Computed values

r2SCAN+rVV10 predicts that a neutral P-site vacancy in Pu(HPO3)2 (P-3m1) (under phosphorus-rich conditions) has an energy of formation of 7.23 eV.